Simulation summary

cubic Y2O3 in Ia-3, Ge on Y's site next to interstitial O, charge +2, spin 1/2, on the Y site with 6 O at a mean 2.28 Å, about C1 symmetry, nucleus: Y with 6 O at 2.20 to 2.46 Å, 2.35 Å from the atom with the most spin
functional: r²SCAN on HSE06 geometries
remark: the isotropic part lacks core polarization
⁸⁹Y Fermi contact coupling a_iso: 5.11 MHz
⁸⁹Y dipolar hyperfine coupling constant T (A∥ = A_iso + 2T): 0.20 MHz

HfZrO4 in Pc, La on Zr's site next to Y on Zr's site, polar orthorhombic phase, Hf and Zr in alternate (001) planes, charge -1, spin 1/2, about C1 symmetry, nucleus: Y with 8 O at 2.14 to 2.92 Å, part of the defect, 2.23 Å from the atom with the most spin
functional: DD-PBE0 on HSE06 geometries
remark: this charge is never the stable one; the isotropic part lacks core polarization
⁸⁹Y Fermi contact coupling a_iso: 7.57 MHz
⁸⁹Y dipolar hyperfine coupling constant T (A∥ = A_iso + 2T): -0.48 MHz